{"formula": "short-circuited metal-ferroelectric-metal capacitor with (001)-oriented Pca21 Hf0.5Zr0.5O2 and RuAl(110) electrodes", "case": "8 cation planes thick, ordered alloy, CsCl-type RuAl strained to fit the film, abrupt single-domain model, polarization counted from cubic fluorite, with 1/2 O removed for each outermost cation at its top interface, polarized toward the top interface", "xc": "RPBE on r2SCAN+rVV10 geometries", "remark": "not checked against measurements", "shift of the top interface's electron barrier from the stoichiometric interface's [eV]": -0.05}
{"formula": "(101) surface of α-cristobalite SiO2 with 4.9 Q³ silanols/nm²", "case": "band of the O-H stretch of weakly hydrogen-bonded OH bonded to Si (the lower in wavenumber of 2 such; one mode per cell) at the reacting site before the step Ge-O-H* + HfCl4 → Ge-O-HfCl3* + HCl (earlier: GeCl4 binds at O-H and loses Cl as HCl, then H2O replaces the grafted group's Cl with OH, releasing HCl (three times)), supercell cross-section 1.6 nm²", "xc": "PBEsol", "mean length of the stretching bonds [Å]": 0.985}